First-principles data

| compound | space group | system | theory | remark | effective mass of electrons [mₑ] |
|---|---|---|---|---|---|
| Pd3Nb2Se8 | No. 55 | at 3 GPa | DFT (PBEsol) | - | 0.49 |
| Sr3Hf2SnO9 | No. 123 | at 7.5 GPa | LAK | - | 0.45 |
| Ge3Si3N8 | No. 6 | - | DFT (PBE) | - | 0.40 |
| CsAsF6 | R-3 | on the lattice of RbAsF6 | DFT (PBE) | - | 0.88 |
| Ga3AlP4 | No. 160 | at 4.5 GPa | r2SCAN+rVV10 | - | 0.39 |
| Ta2O5 | No. 59 | - | DFT (PBEsol) | - | 0.41 |
| KLaTi2O6 | No. 123 | -2.4% biaxial strain in the (001) plane | AM05 | doubtful | 0.58 |
| GaBN2 | P-62m | at 1 GPa | GLLB-SC | - | 0.48 |
| Li2TiO3 | No. 15 | - | DFT (PBE) | - | 1.02 |
| GaPSe4 | No. 82 | -3.6% biaxial strain in the (001) plane, other dimensions held | revPBE+D3(BJ) | doubtful: it relaxed to a cell whose proportions differ from the given one's by over 8% | 0.60 |
| Pb3HfTi2O9 | No. 65 | - | r2SCAN meta-GGA | doubtful | 0.79 |
| MgSn5O6 | No. 6 | at 5 GPa | PBE+D3(BJ) | - | 0.55 |
| BaSrTi2O6 | No. 123 | -0.5% uniaxial strain along [001] | DFT (PBEsol) | - | 0.56 |
| W2MoS5Se | No. 8 | -2% uniaxial strain along [010] | DFT (PBE) | doubtful | 0.54 |
| Sr2TiN2F2 | I4/mmm | - | DFT (PBE) | doubtful: the gap is so narrow that the bands may be inverted | 0.16 |
| YCl3 | No. 176 | at 1 GPa | DFT (PBEsol) | - | 1.06 |
| Na4SrS2F2 | No. 123 | - | DFT-LDA | - | 0.46 |
| NaNbO3 | No. 38 | - | WC | - | 0.47 |
| Y2CaSe4 | No. 227 | - | DFT (PBEsol) | - | 0.47 |
| ScBCO | - | sheet | DFT (PBEsol) | - | 1.04 |
| double perovskite Cs2AgInBr6 | No. 225 | - | r2SCAN meta-GGA | - | 0.21 |
| LaScAl2O6 | P-3m1 | - | DFT (PBEsol) | - | 0.41 |
| Al5P2As3 | No. 160 | - | DFT (PBEsol) | - | 0.31 |
| spinel Sn3N4 | Fd-3m | - | r2SCAN meta-GGA | - | 0.12 |
| CsBr | No. 225 | on the lattice of CsCl | r2SCAN meta-GGA | - | 0.36 |
| Y3Sc4N7 | No. 12 | - | mBJ | doubtful | 0.32 |
| KAuS5 | No. 72 | +3.6% shear strain between [010] and [001] | DFT (PBE) | doubtful: the differences between the cells may be largely numerical noise or rounding | 0.91 |
| ZrWO5 | I4mm | - | DFT (PBEsol) | - | 0.43 |
| W2Mo2S7Se | Pm | -2.4% biaxial strain in the (001) plane | r2SCAN+D3(BJ) | doubtful | 0.68 |
| Ga2ScAlO6 | No. 1 | +1% biaxial strain in the (100) plane | r2SCAN meta-GGA | - | 0.37 |
| PbSrSn2O6 | No. 123 | - | DFT (PBE) | - | 0.22 |
| TiSiC2 | R3m | -0.8% uniaxial strain along [11-20] | GLLB-SC | doubtful: the k-points may have missed a band edge, or a crossing of bands | 1.16 |